Crystal; Symmetry; Case; Theory; Remark; Result
amorphous In-Ga oxide (In:Ga = 1:5); -; "O atom (bonded to 3 Ga; 3.97 Å from the defect) at an O vacancy holding two H (charge +2; as one H on metal and a hydroxyl; the missing O was bonded to 3 Ga; nearest metals Ga at 1.9 Å, Ga at 1.9 Å, Ga at 3.1 Å, Ga at 3.8 Å and Ga at 3.9 Å)"; r²SCAN; "such values missed their lab check; a learned potential made the glass"; "C_Q(¹⁷O) 6.91 MHz; quadrupolar asymmetry 0.18"
(0001)-oriented wurtzite GaN between short-circuited nitrogen-terminated VN(111) electrodes; -; monodomain ferroelectric 8 cation layers thick, rocksalt-structured VN strained to be commensurate with it, sharp interfaces; HSE06 band edges on the r2SCAN+rVV10 line-up; "this method missed its lab check; an electrode reconstructed; sensitive to spin; in GaN, electron barriers came out too high and hole barriers too low"; "EC − EF at the interface that the polarisation points away from 1.18 eV; n-type SBH (polarization into the interface) 1.51 eV; depth of the valence-band maximum below the electrode Fermi level (P away from the interface) 2.08 eV; hole barrier height for polarization directed toward the interface 1.75 eV"
hydrogen-occupied oxygen vacancy (one H) in a-In-Sn-Zn-O, metal atomic ratio In:Sn:Zn = 4:1:1; -; charge: 0, H–In bonds: 1.89 Å and 1.95 Å, nearest O to H: 2.72 Å; r²SCAN; a learned potential made the glass; H Bader charge -0.46 e
cubic Zn4SeS3; P-43m; N interstitial (N_i), chemically ordered alloy; HSE; "a lower state may be missing; this method missed its lab check on levels"; "ZPL (e⁻ capture at q = +1) 2.09 eV; lattice reorganization energy λ (e⁻ capture, initial q = +1) 0.67 eV; mean phonon energy of the q → q − 1 electron-capture transition with q = +1 69 meV; classical electron capture barrier for charge state +1 0.75 eV; Eem (radiative e⁻ capture, initial charge +1) 1.42 eV; emission linewidth at 300 K for electron capture by the +1 charge state 0.54 eV"
amorphous In-Ga-Zn oxide (In:Ga:Zn = 4:1:1); -; "O atom (bonded to 2 In, 1 Ga and 1 Zn; 3.94 Å from the defect) at interstitial H (charge +1; as a hydroxyl; nearest metals Zn at 2.4 Å, Ga at 2.5 Å, In at 2.6 Å, In at 2.8 Å and In at 2.9 Å)"; HSE06 on r2SCAN geometries; "such values missed their lab check; a learned potential made the glass"; C_Q(¹⁷O) 2.98 MHz
near-interface carbon interstitial in SiO2/4H-SiC(1-100); -; 1.1 Å deep in a-SiO2 from interface 1, 1 C + 1 O bonded in charge state +2, 1 O bonded in charge state -2; TASK; "one site in one model; shallow levels aren't counted; includes a wider rearrangement of the stack; its rebonding leaves an atom further out short of a bond"; "stable charge state at the VBM of 4H-SiC 1 e; most stable charge state when EF lies at the CBM of 4H-SiC -1 e"
Ga2O3 (amorphous); -; "Ga atom (bonded to 4 O; 2.39 Å from the defect) at an O vacancy holding two H (charge +2; as one H on metal and a hydroxyl; the missing O was bonded to 3 Ga; nearest metals Ga at 1.7 Å, Ga at 2.1 Å, Ga at 2.9 Å, Ga at 3.3 Å and Ga at 3.4 Å)"; HSE06 on r2SCAN geometries; "such values missed their lab check; a learned potential made the glass"; ⁷¹Ga C_Q 33.0 MHz
the reaction HCOOH* → CHOH* + O* on Rh(211) precovered with 1.7 (EtCp) per nm²; -; 1.78 nm² cell; harmonic transition-state theory on optB88-vdW//rev-vdW-DF2; the same calculation in rev-vdW-DF2 missed its lab check on clean surfaces' barriers; "lg(k_fwd/s⁻¹) at 200 °C 3.2; lg(k_fwd/s⁻¹) at 300 °C 4.7; lg(k_fwd/s⁻¹) at 400 °C 5.7; log10 of the reverse rate coefficient in s⁻¹ per surface site at 300 °C, for unit coverages of the reacting species 2.1"
(2×1) Ge(100) with one chlorine atom chemisorbed on each atom of the surface dimers; -; "etch step (*Ge)2GeCl2 + HF(g) → (*Ge)GeCl2F + *GeH (HF breaking the Ge-Ge back bond; once the site has reacted with 1 Cl2), simulation cell of 1.28 nm²"; r2SCAN+rVV10; "includes the strain of a crowded layer; its k-points omit Γ, so the gap may be too wide"; "slab valence band maximum (VBM) including surface states, relative to vacuum, before reaction -6.42 eV; lowest unoccupied level of the slab relative to the vacuum level before reaction -5.13 eV"
anatase (TiO2); -; Ni-on-Ti substitution (NiTi), charge -1, spin 1/2, about D2d symmetry, nucleus: Ni with 6 O at 1.85 to 1.99 Å, part of the defect and with the most spin; PBEsol on HSE06 geometries; not checked against measurements; ⁶¹Ni quadrupole coupling constant 25.6 MHz
B3 AlAs; -; Si–O complex (SiAl–OAs), most stable geometry for each charge state; HSE; "it may have changed its form; not checked against measurements"; Ev-referenced +1/0 charge-state transition energy at -2% biaxial strain in the (001) plane, most favourable orientation 0.436 eV
bare Ru(0001); -; "band of the Mo-F stretch of F bonded to Mo and Ru (mixed with the skeletal bend at Mo bonded to five F and three Ru; skeletal bend at Ru bonded to F and 9 Ru; the lower in wavenumber of 2 such; one mode per cell) at the reacting site after the step MoF6 → MoF5* + F*, 1.0 nm² cell"; GGA-PBEsol; the product may have lower forms; bond length averaged over the stretching bonds 2.105 Å
excess Rh atom in non-crystalline TiSi2O6; -; charge state q = -1, electron chemical potential at midgap, average over the cells' most stable sites; r2SCAN+rVV10 on r2SCAN geometries; "not checked against measurements; a learned potential made the glass"; "E_sol vs. bulk Rh 3.92 eV; E_sol (ref. free Rh atom) -1.86 eV"
wurtzite GaN; P63mc; N–B complex (N_i–B_Ga), charge 0, Cs symmetry, local vibrational mode: the 3rd highest of 10; r²SCAN; -; "ω_harm 794 cm^-1; harmonic vibrational frequency with the defect's ¹⁴N replaced by ¹⁵N 790 cm^-1; harmonic LVM frequency for ¹⁰B instead of ¹¹B at the defect B site 806 cm^-1; harmonic frequency ω with nitrogen-15 substituted for one nitrogen-14 atom at a distance of 1.66 Å from the defect's boron 789 cm^-1"
rearranged form of amorphous Al2O3 with OH; -; recoil ejection of H from the surface, kick along the outward normal to the H atom, which has 1 H-O bond to the surface and is outermost, 1.11 nm² cell at 0 K; HSE06 on r2SCAN geometries; "not checked against measurements; a learned potential made the glass"; ΔE for removal of neutral H to infinity (all atoms frozen) 5.53 eV
zinc-blende GaAs; F-43m; Ti on Ga's site, charge -1, 2 unpaired electrons, no free-carrier scattering; r2SCAN + T-matrix and Boltzmann transport; "this method missed its lab check on dopants that give free carriers; the defect's scattering is probably a little low; leaves out scattering by the defect's spin or reorientation"; "lattice thermal conductivity at 300 K for a defect concentration of 1 × 10¹⁷ cm⁻³ 42.5 W/(m·K); lattice thermal conductivity (LTC) with 1 × 10^18 defects/cm^3 at T = 300 K 42.3 W/(m·K); lattice thermal conductivity (LTC) with 1 × 10^19 defects/cm^3 at T = 300 K 40.1 W/(m·K); lattice thermal conductivity at 300 K for a defect concentration of 1 × 10²⁰ cm⁻³ 29.3 W/(m·K); lattice thermal conductivity κL (300 K, 1e21 defects/cm³) 13.4 W/(m·K)"